Calculated properties

We ran r²SCAN+rVV10+SOC on TaTi4WRu6 (No. 44) (remark: doubtful: it includes the strain energy of another functional's geometry) and found that its excess enthalpy over a mechanical mixture of Immm Ta5WRu6 and Immm Ti5WRu6 is 25.66 meV/atom.